CoTi₄ [I4/m] by HSEsol → density of states within about 0.4 eV of the Fermi energy 0.817 states/eV per atom